Computed values

As2 Ga7 N3 Sb2 [P1] by DFT-r2SCAN → formation energy -0.2 eV/atom
Zr2MnPt9 [P4/mmm] by SevenNet-l3i5 (machine-learned potential) → formation energy -0.8 eV/atom
V3IrRh [Cmmm] by optPBE-vdW (remark: doubtful: it includes the strain energy of another functional's geometry) → formation energy -0.3 eV/atom
Br5 Cl1 Cs2 Hf1 [I4mm] by DFT-HSE06 (remark: doubtful: it includes the strain energy of another functional's geometry) → formation energy -1.9 eV/atom
As2 Bi1 Y3 [P-3m1], P3m1 atomic arrangement with 17% mixed pairs by DFT-r2SCAN → formation energy -1.6 eV/atom
Ir2 Ti1 [I41/amd] by DFT-PBEsol → formation energy -0.8 eV/atom
Au3 Nb1 Te4 [Ima2] by SevenNet-0 (machine-learned potential) → formation energy -0.2 eV/atom
Li7Cu [Cmmm] by DFT-r2SCAN → formation energy 0.0 eV/atom